formula, symmetry, functional, remark, formation enthalpy [eV per atom]
Ca2AlCrF10, P-1, MS0, doubtful: it includes the strain energy of another functional's geometry, -3.60